First-principles data

Crystal; System; Theory; Remark; Result
a-In-Zn-O (In:Zn = 5:1) containing an H_i defect; In–H–In bridge in charge state -1, bonds of 1.87 and 2.04 Å, min. H···O separation 2.41 Å; DFT-r2SCAN; "a learned potential made the glass; this method's wavenumbers just missed their lab check"; "highest-frequency H vibrational mode (harmonic) 1444 cm^-1; H Bader charge -0.46 e"
a-SiO2 with a surface OH coverage of 4.1 per nm²; "reaction O-H* + HfCp2Cl2 → O-Hf(C5H5)Cl2* + CpH (HfCp2Cl2 = dichlorobis(cyclopentadienyl)hafnium) at a full inhibitor layer of bis(dimethylamino)dimethylsilane (bound by SiMe2(NMe2)2 + H* → SiC4H12N* + C2H7N; 2.1 per nm²), surface cell area 1.45 nm², p = 10 Pa"; transition-state theory on ωB97M-V//r2SCAN+rVV10; "not checked against measurements; one patch of a glass that a learned potential made; the slab has a lower form; with estimated vibrations"; "log10 of the site-normalised net rate (s⁻¹) at 150 °C, parallel reactions not considered -19.3; log10 of the site-normalised net rate (s⁻¹) at 250 °C, parallel reactions not considered -16.2; log10 of the site-normalised net rate (s⁻¹) at 350 °C, parallel reactions not considered -14.1"
aqueous-phase Si–F hydrolysis of SiH3-F by H2O; pure water, 3 explicit water molecules added, via the associative pathway; ωB97M-V/SMD//B3LYP-D4; "this method missed its lab check; the change with temperature is unreliable"; "Gibbs energy of activation at 80 °C taken as the largest increase from the reactants or any preceding minimum 73.1 kJ/mol; lg(k/s⁻¹) per bond from Eyring theory in pure H2O at 80 °C 2.1; Gibbs energy of activation at 160 °C taken as the largest increase from the reactants or any preceding minimum 85.0 kJ/mol; lg(k/s⁻¹) per bond from Eyring theory in pure H2O at 160 °C 2.7"
hydroxylated monoclinic HfO2(-111) with 2.3 terminal and 2.3 bridging OH/nm²; "reaction O-H* + O-HfBr3* → (O)2HfBr2* + HBr (later ligand exchange; following O-H* + HfBr4 → O-HfBr3* + HBr; the grafted Hf is bonded to two O and one OH of the surface), slab model with a 1.31 nm² lateral cell"; transition-state theory on rev-vdW-DF2//r2SCAN+rVV10; "r2SCAN+rVV10 missed its lab check on barriers; a lower path may exist; other bonds change too; the products lie above the transition state; the saddle may be that of another motion"; "common logarithm of the reaction rate constant over the barrier (s⁻¹) at T = 100 °C -9.8; common logarithm of the reaction rate constant over the barrier (s⁻¹) at T = 200 °C -4.9; common logarithm of the reaction rate constant over the barrier (s⁻¹) at T = 300 °C -1.7; common logarithm of the reaction rate constant over the barrier (s⁻¹) at T = 400 °C 0.5"